Calculated properties

PET-OMat-S (machine-learned potential) run on Hg3SeTe2 in P3m1, (11-20) surface, 6.8 Å film finished: surface energy = 0.12 J m⁻²
DFT (PBE) run on MgZnSi2N4 in P21, no. 4, neutral nitrogen vacancy (site 1 of 4), 32 atoms/cell finished: net spin magnetic moment per cell = 1 Bohr magnetons, maximum local spin moment = 0.064 Bohr magnetons
SevenNet-0 (machine-learned potential) run on ordered Mo0.5W0.5Co2 in F-43m, no. 216, neutral molybdenum on the cobalt site, 24-atom cell, chemical potentials of the pure elements finished: defect formation enthalpy ΔH_f = 0.01 eV
PBE+D4 run on carobbiite (KF), (0 0 1) slab, 8.1 Å thick finished: theoretical VBM–CBM gap = 5.25 eV; vs lab value: bulk KF (rock-salt, Fm-3m): band gap 11.0 eV (approximate)
DFT (PBEsol) run on ilmenite-type NaNbO3 in R-3 finished: ΔH_f = -2.61 eV per atom; vs lab value: NaNbO3 (Pbcm): formation enthalpy -1315.9 kJ/mol (298 K)
DFT (PBEsol) run on Ru-Ir compound RuIr in P4/mmm, no. 123, (1 1 0) slab, 9.6 Å thick (remark: doubtful: it includes the strain energy of another functional's geometry) finished: surface energy = 3.53 J m⁻²
DFT (PBEsol) run on hafnium zirconium titanium oxide (HfZrTi2O8) in Imm2, no. 44, (1 0 0) slab, 10.1 Å thick finished: theoretical E_g (direct) = 1.768 eV
r2SCAN meta-GGA run on Al3PAs2 (11-20) surface in P3m1, no. 156, 7.9 Å thick finished: ionization energy = 5.76 eV
DFT (PBEsol) run on FeB-type HfSi (1 0 0) surface, 6.8 Å thick finished: DOS near E_F (about ±0.2 eV) = 0.485 states/eV per atom
DFT (PBE) run on In5NP2As2 (11-20) surface in R3m, no. 160, 6.2 Å thick finished: average nearest-neighbor distance ⟨d_NN⟩ = 2.466 Å, vertical distance between the film's topmost and bottommost nuclei = 4.983 Å, shortest nearest-neighbor distance = 2.102 Å
PBE0 run on Si5C3 in P-43m finished: theoretical VBM–CBM gap = 0.00 eV
PBE+D3(BJ) run on Hf3VSe8 in C2/m, sheet, 1 layer (remark: doubtful) finished: ΔH_f = -1.01 eV per atom
DFT (PBEsol) run on Ni in Fm-3m, Al substituting for Ni, 1 in 27 finished: a-axis length = 3.471 Å, mean distance between the dopant and its 12 nearest neighbours = 2.462 Å, lattice volume change on a per-atom basis = 0.649 %
DFT (PBE) run on Ge5Si (0 1 0) surface in Imm2, no. 44, 6.0 Å layer with hydrogen surface passivation finished: slab thickness between the outermost non-H nuclei = 3.935 Å, smallest separation between two non-hydrogen atoms = 2.414 Å
MACE-MPA-0 (machine-learned potential) run on Co-Ni-Al compound CoNiAl2 in P21, no. 4, (0 0 1) slab, 18.3 Å thick finished: surface energy = 2.48 J m⁻²
DFT (PBE) run on Ga2NAs in P3m1, no. 156, substitutional carbon on the nitrogen site, C doping level: 25% finished: DOS near E_F (about ±0.4 eV) = 0.130 states/eV per atom
r2SCAN meta-GGA run on monoclinic HfO2 (0 0 1) surface, 10.5 Å thick (remark: doubtful: a label or description may not fit the structure that was computed) finished: CBM depth below vacuum = 2.78 eV; vs lab value: HfO2 (phase not stated): electron affinity 2.7 eV
HSE06@PBE run on ordered W0.5Mo0.5O3 in Pmn21, no. 31, sheet, 2L finished: CBM depth below vacuum = 6.97 eV
PBE+D3(BJ) run on VSn2S3Se3 in Cm, no. 8, sheet, 2L finished: average nearest-neighbor distance ⟨d_NN⟩ = 2.513 Å, thickness between the outermost atoms = 9.133 Å, mean interlayer spacing ⟨d⟩ = 5.746 Å
DFT (PBE) run on Be-Cu-Al compound Be4CuAl in Cm, no. 8, neutral beryllium on the aluminum site, 36-atom supercell at -4.5% (110) epitaxial strain finished: DOS near E_F (about ±0.4 eV) = 0.159 states/eV per atom
DFT (PBEsol) run on Lu-Ni-Cd compound Lu4NiCd in F-43m, no. 216, neutral lutetium vacancy (next to 2 Ni), 24 atoms/cell finished: mean radial displacement of the defect's first coordination shell (positive outward) = -0.025 Å, maximum host-atom displacement = 0.093 Å
HSE06 hybrid DFT run on rhombohedral Al4C3 in R-3m finished: theoretical largest energy gap near the Fermi level = 2.172 eV, theoretical HOMO-LUMO energy gap ΔE_HL = 2.172 eV; vs lab value: band gap 3.0 eV (approximate value)
DFT-LDA run on IrRhPd2 in C2/m, (010) surface, 6.8 Å film finished: E_vac − E_F = 4.91 eV
r²SCAN0 run on Cs4Pb4Br11Cl in Pm, no. 6 finished: theoretical VBM–CBM gap = 4.68 eV